First-principles data

the reactant complex of the gas-phase silylation InCl3 + SiH2Cl2 → In(SiHCl2)Cl2 + HCl, singlet
functional: PBE0-D3(BJ)//ωB97X-D3(BJ)
remark: not checked against measurements
H − H(separated reactants) at 298 K: -35.5 kJ/mol

WN in No. 221, V_W–H complex, H coordinated to 3 W, host N in off-lattice positions
functional: r²SCAN
remark: rough, from a coarse k-mesh
V_rel: 1.4 Å³

bare Ru(0001), tricarbonyl(trimethylenemethane)ruthenium adsorbed on a full inhibitor layer of methanethiol (bound by MeSH → CH3S* + ½ H2; 6.3 per nm²), less one molecule per cell,, 1.57 nm² cell
functional: optB88-vdW//r2SCAN+rVV10
remark: not checked against measurements
energy change on adsorption of the intact molecule (negative if bound): -0.68 eV

amorphous In-Ga-Zn oxide (In:Ga:Zn = 2:1:1), O atom (bonded to 3 In; 2.95 Å from the defect) at an O vacancy (charge +2; the missing O was bonded to 1 In, 1 Ga and 1 Zn; nearest metals Ga at 2.1 Å, Zn at 2.1 Å, In at 2.3 Å, In at 3.7 Å and In at 3.8 Å)
functional: r²SCAN
remark: not checked against measurements; a learned potential made the glass; without the cell's charged background, about 0.2 eV higher per unit of positive charge; with the core hole its sign may differ
O 1s binding energy shift in the initial-state approximation, relative to the O mean in the pristine film: -0.31 eV
initial-state O 1s core-level shift (CLS) from the same atom's binding energy in the pristine structure: 0.53 eV

cyclo[CH2CH2CH2CH2CH2]/MoSi2(10-11) (hexagonal, Si termination)
functional: detailed balance with unit sticking on rev-vdW-DF2
remark: this method missed its lab check on binding energies
desorption rate constant at 200 °C, log10(k/s⁻¹): 11.6
desorption rate constant at 300 °C, log10(k/s⁻¹): 12.2
desorption rate constant at 400 °C, log10(k/s⁻¹): 12.7

an isolated pair of neutral V and Kr atoms, lowest electronic state found, head-on collision, by centre-of-mass energy
functional: scalar-relativistic MP2
remark: not checked against measurements
distance of closest approach at 1 eV: 2.201 Å
distance of closest approach at 3 eV: 1.947 Å
distance of closest approach at 10 eV: 1.641 Å
distance of closest approach at 30 eV: 1.355 Å
distance of closest approach at 100 eV: 1.054 Å
distance of closest approach at 300 eV: 0.806 Å

oxygen vacancy (V_O) in the vicinity of the Al2O3/Al0.25Ga0.75N(0001) interface, 0.8 Å into the amorphous Al2O3 from interface 1, the Ga face, (0001), of Al0.25Ga0.75N against Al2O3, total charge +1, reaction: H in the O vacancy → the vacancy + H on a nearby anion
functional: r2SCAN + harmonic transition-state theory
remark: one path at one site in one model; only H's modes are counted; no tunnelling; not checked against measurements
hydrogen/deuterium rate ratio of the forward reaction at 125 °C: 1.7
hydrogen/deuterium rate ratio of the forward reaction at 400 °C: 1.5
ratio of reverse rate constants for H and D, kr(H)/kr(D), at 125 °C: 4.5
ratio of reverse rate constants for H and D, kr(H)/kr(D), at 400 °C: 2.6

Al3Sc in No. 221, Ru_Al at the (111) APB, fault vector 1/2[1-10]
functional: PBEsol on rescaled r2SCAN geometries (VASP)
remark: not checked against measurements
ΔE_seg (site adjacent to the fault plane, nearest position, negative = segregation favored): 0.097 eV
segregation energy at the lowest-energy site near the fault (negative = bound): -0.256 eV

the gas-phase ion-pair formation e⁻ + SnF2Br2 → SnF2Br⁺ + Br⁻ + e⁻
functional: B2GP-PLYP-D3(BJ)//ωB97X-D3(BJ)
remark: not checked against measurements
thermochemical onset at 0 K: 9.06 eV

Ge–Si bond-breaking reaction of the SiGe model cluster GeH2(SiH3)-SiH3 with HO2⁻ (O–O bond retained) in water, direct mechanism with no adduct intermediate, 3 additional explicit waters, etchant concentration 1 mol/L
functional: PBE0-D3(BJ)/SMD//B3LYP-D4
remark: this method missed its lab check; no saddle was found, so a constrained structure stands in for it
ΔG(TS1) vs. separated reactants (Ge-O forms, Ge-Si breaks, 25 °C): 125.4 kJ/mol

polar o-Hf0.5Zr0.5O2 with 6.25% of the cations replaced by Er and 1.56% of the O sites left vacant as compensation, (001) thin film under 0% biaxial strain, one quasirandom Hf15Zr15Er2O63 supercell
functional: r2SCAN+rVV10
remark: not checked against measurements
εr^S (static, mean): 22.8
κ along the surface normal of the film (static, fixed strain): 24.5
average ion-clamped dielectric constant ε∞: 4.83
static dielectric constant along the long a axis at fixed strain: 19.8
static dielectric constant along b at fixed strain: 24.0
static dielectric constant along the polar c axis at fixed strain: 24.5

tetragonal (P42/nmc) HfO2 with Gd on 6.25% of the cation sites and compensating vacancies on 1.56% of the O sites, clamped to the polar phase's (001) plane at +2% biaxial strain, in its own lowest orientation, one quasi-random Hf30Gd2O63 cell
functional: GGA-PBEsol
remark: not checked against measurements; the tetragonal cell is distorted, and is tetragonal only on average
average ion-clamped dielectric constant ε∞: 4.93

indium gallium oxide (amorphous, 2 In per 1 Ga), In atom (bonded to 5 O at 2.06 to 2.22 Å), quenched structure 2, no defects
functional: LAK on r2SCAN geometries
remark: such values missed their lab check, which had only other elements; a learned potential made the glass
¹¹⁵In nuclear quadrupole coupling constant (C_Q): 201 MHz

polar o-ZrO2 with 6.25% of the cations replaced by Sc and 1.56% of the O sites left vacant as compensation, (001) layer under equibiaxial strain of +2%, one Zr30Sc2O63 special quasi-random cell, domain-wall-free switching through Pbcm with oxygen displaced across the cation layers
functional: r²SCAN
remark: the same calculation in r2SCAN+rVV10 missed its lab check; real films switch at far lower fields
homogeneous-switching coercive field from the path's steepest slope, forward: 15.5 MV/cm
intrinsic Ec from the steepest slope of the path (backward): 15.2 MV/cm

aminated m-HfO2(001) with 3.8 bridging NH2 and 3.8 bridging OH per nm², etch step *Hf + *OH + HCl(g) → *Hf-Cl + H2O(g) (HCl turning OH into H2O), simulation cell with a 1.06 nm² cross-section parallel to the surface
functional: RPBE//r2SCAN+rVV10
remark: not checked against measurements; other bonds change too; the surface is metastable, as it has a lower form
reaction energy at infinite separation of both reactants and products: 0.46 eV
ΔE from separated reactants to adsorbed products, prior to desorption: -0.59 eV
desorption energy of the gaseous reaction product: 1.05 eV

an isolated pair of neutral Ba and W atoms, lowest electronic state found, relative to the separate atoms
functional: scalar-relativistic CCSD(T)
remark: not checked against measurements
interaction potential at an internuclear distance of 0.4 Å: 8697.4 eV
interaction potential at an internuclear distance of 0.8 Å: 814.7 eV
interaction potential at an internuclear distance of 0.9 Å: 505.0 eV
interaction potential at an internuclear distance of 1 Å: 321.2 eV
interaction potential at an internuclear distance of 1.1 Å: 207.0 eV

clean TiN (100) facet, (2,4-dimethylpentadienyl)(ethylcyclopentadienyl)ruthenium adsorbed on a full inhibitor layer of 3-hexyne (bound by hexyne → C6H9* + ½ H2; 2.8 per nm²), less one molecule per cell,, cell footprint 1.78 nm²
functional: transition-state theory on rev-vdW-DF2//r2SCAN+rVV10
remark: not checked against measurements; its electronic state is in doubt; with estimated vibrations
Arrhenius Ea for molecular desorption at 250 °C: 0.70 eV
log10(k_des/s⁻¹) for molecular desorption at 150 °C: 10.5
log10(k_des/s⁻¹) for molecular desorption at 250 °C: 12.2

am-InGaZnO4, In atom (bonded to 5 O; 3.05 Å from the defect) at interstitial H (charge +1; as a hydroxyl; nearest metals Ga at 2.5 Å, Zn at 2.5 Å, Zn at 2.7 Å, Ga at 2.8 Å and Ga at 3.0 Å)
functional: r²SCAN
remark: not checked against measurements; a learned potential made the glass; includes a lasting rearrangement of the glass; without the cell's charged background, about 0.2 eV higher per unit of positive charge; with the core hole its sign may differ
In 1s binding energy shift in the initial-state approximation, relative to the In mean in the pristine film: -0.13 eV
initial-state In 1s core-level shift (CLS) from the same atom's binding energy in the pristine structure: 0.02 eV

the reaction SiCl2F2* → SiCl2F* + F* on Si-terminated IrSi(011) (axes b < a < c)
functional: RPBE//rev-vdW-DF2
remark: further bonds break past the saddle
ETS − E(gas-phase reactant): 1.29 eV

surface reaction cyclo[CH2CH2CH2CHCH2CH2CHCH](ads) → cod(ads) + H(ads) on Rh(211), cod: 1,5-cyclooctadiene
functional: r2SCAN+rVV10//rev-vdW-DF2
remark: the same calculation in rev-vdW-DF2 missed its lab check; the slab's lower magnetic state isn't used
Ea from the adsorbed reactant: 0.29 eV

HF-induced Ge-H cleavage in GeH(GeH3)(OH)-H (Ge cluster model, aqueous), direct mechanism with no adduct intermediate, 3 additional explicit waters, etchant concentration 1 mol/L
functional: r2SCAN-D4/SMD//B3LYP-D4
remark: this method missed its lab check; the change with temperature is unreliable; ωB97M-V's barriers for Ge and SiGe are far above those from measured etch rates
log10 of the per-bond transition state theory rate in s⁻¹ at 80 °C in 1 M etchant: -3.8

BaPtAs in No. 198, r²SCAN geometry
functional: GGA-PBEsol
remark: without dispersion, so weakly bound layers or chains may lie too far apart
mean Fermi velocity vF: 2.99 ×10⁵ m/s

Cl substituting for Rh at the coincidence interface of RhAl(110) with O-terminated α-quartz SiO2(0001), one solute atom per 1.25 nm², matched at 10:6 surface cells, rotated by 0°, SiO2 strained by 0.9% and -1.1%
functional: RPBE
remark: not checked against measurements; an idealized interface, with no sites tried inside the SiO2; the partner has distorted; the solute relaxes over 1 Å off that site
solute segregation energy to the energetically preferred site from a substitutional site in bulk RhAl (negative if bound): -5.45 eV

gas-phase ligand exchange between ScBr3 and AlCl3 to form ScBr2Cl and AlBrCl2
functional: ωB97X-D3(BJ)
length of the newly formed Sc–Cl bond in the first product: 2.26 Å
Mayer bond order between the newly bonded Sc and Cl atoms in the first product: 1.11
Hirshfeld partial charge on the Sc atom of the first product: 0.63 e
d(Al–Br) of the new bond in the second product: 2.22 Å
Al-Br Mayer BO (bond formed, product 2): 1.27
Hirshfeld atomic charge of Al in the second reaction product: 0.51 e

wurtzite AlN in No. 186, Be atom occupying an Al lattice site (Be_Al), net charge -1 per defect, number density 1 x 10^20/cm^3, scattering by free charge carriers excluded
functional: r2SCAN + T-matrix and Boltzmann transport
remark: this method missed its lab check on dopants that give free carriers; the defect's scattering is probably a little low
average phonon-defect scattering rate at 2 THz due to force-constant changes only: 0.050 ns⁻¹
average phonon-defect scattering rate at 3 THz due to force-constant changes only: 0.34 ns⁻¹
average phonon-defect scattering rate at 4 THz due to force-constant changes only: 1.4 ns⁻¹
average phonon-defect scattering rate at 6 THz due to force-constant changes only: 12 ns⁻¹
average phonon-defect scattering rate at 8 THz due to force-constant changes only: 58 ns⁻¹
average phonon-defect scattering rate at 12 THz due to force-constant changes only: 110 ns⁻¹

CHNH(ads) → CH(ads) + NH(ads) on mixed-terminated (Co/Si) CoSi(100)
functional: harmonic transition-state theory on optB88-vdW//rev-vdW-DF2
remark: the same calculation in rev-vdW-DF2 missed its lab check on barriers
200 °C forward rate constant, log10(k/s⁻¹): -0.6
300 °C forward rate constant, log10(k/s⁻¹): 1.7
400 °C forward rate constant, log10(k/s⁻¹): 3.4
log10 of the reverse rate constant in s⁻¹ at 300 °C, per site at unit coverages: 1.2

gas-phase reaction B(nBu)Cl2 → BCl2 + nBu
functional: a collision-limit estimate on r2SCAN-D4//PBE0-D3(BJ)
remark: not checked against measurements
log10(k∞,max/s⁻¹) at 200 °C: -23.5
log10(k∞,max/s⁻¹) at 300 °C: -15.9
log10(k∞,max/s⁻¹) at 400 °C: -10.6

cassiterite (SnO2), interstitial Mo (Mo_i)
functional: r²SCAN
remark: the guest may have taken a host atom's site
Bader charge on Mo for defect charge state q = +6: 2.83 e
Bader charge on Mo for defect charge state q = +5: 2.57 e
Bader charge on Mo for defect charge state q = +4: 2.28 e

atomic B adsorbed on Al/Co-terminated CoAl(110)
functional: rev-vdW-DF2
shortest interfacial B–Co bond, adsorbate B to surface Co: 1.82 Å
shortest interfacial B–Al bond, adsorbate B to surface Al: 2.31 Å

an isolated pair of neutral Mg and Au atoms, lowest electronic state found, spin-unrestricted
functional: scalar-relativistic r2SCAN
number of excess majority-spin electrons at a distance of 0.25 Å: 1
number of excess majority-spin electrons at a distance of 0.3 Å: 3
number of excess majority-spin electrons at a distance of 0.35 Å: 3
number of excess majority-spin electrons at a distance of 0.4 Å: 1
number of excess majority-spin electrons at a distance of 0.45 Å: 3
number of excess majority-spin electrons at a distance of 0.5 Å: 3

quartz (SiO2) in No. 154, C atom occupying a Si lattice site (C_Si), charge -1, spin 1/2, about C1 symmetry, nucleus: Si with 4 O at 1.60 to 1.63 Å, 2.9 Å from the atom with the most spin
functional: PBEsol on HSE06 geometries
remark: this charge is never the stable one; the isotropic part lacks core polarization
²⁹Si a_iso: -73.6 MHz
anisotropic part b of the silicon-29 hyperfine interaction (where A∥ = a + 2b): -4.33 MHz

an O vacancy in a stack of monoclinic HfO2(010) between Mo(110) electrodes, 1.6 Å from the electrode's outer plane at interface 1, at a site bonded to 2 Hf + 2 Mo, 9.4×10¹³ per cm²
functional: LAK
remark: one site in one model
number of electrons transferred from the defect to the electrode (Bader): 1.00